| compound | case | functional | remark | result |
|---|---|---|---|---|
| clean Ru(0001) | reaction C6H13S* → C6H13* + S* at a full inhibitor layer of hexanethiol (bound by HexSH → C6H13S* + ½ H2; 5.7 per nm²), 1.57 nm² cell | optB88-vdW//r²SCAN+rVV10 | r2SCAN+rVV10 missed its lab check on layers' densities and losses; the products may lie far above their lowest places | reaction energy ΔE, products in the adsorbed state 0.30 eV |
| acac* + N<sub>2</sub>H<sub>4</sub>* → Hacac* + NH<sub>2</sub>NH* on Mo(321) | Hacac: acetylacetone (enol), acac: acetylacetonate | optB88-vdW//rev-vdW-DF2 | not checked against measurements | ΔE<sub>r</sub> (each adsorbed species calculated separately) 0.09 eV |
| methylated amorphous SiO<sub>2</sub> with 2.8 Si-CH<sub>3</sub>/nm² and 1.4 OH/nm² (model of SiOCH) | reaction PhCOOH → C7H5O2* + H* (by O-H scission, opening one of the surface's Si-O bonds; PhCOOH = benzoic acid), 1.45 nm² cell | r²SCAN+rVV10 | not checked against measurements; one patch of a glass that a learned potential made; the slab may have a lower form | final-state energy with products adsorbed, relative to reactants at infinite separation 0.01 eV |
| clean W(110) | reaction HfCp(NMe2)3 → Hf(C5H5)(NMe2)2* + NMe2* (HfCp(NMe2)3 = (cyclopentadienyl)tris(dimethylamido)hafnium) at a full inhibitor layer of butanethiol (bound by BuSH → C4H9* + S* + ½ H2; 2.7 per nm²), 1.48 nm² cell | optB88-vdW//r²SCAN+rVV10 | not checked against measurements; the inhibitors move aside, over an unknown barrier | final-state energy with products adsorbed, relative to reactants at infinite separation 0.18 eV |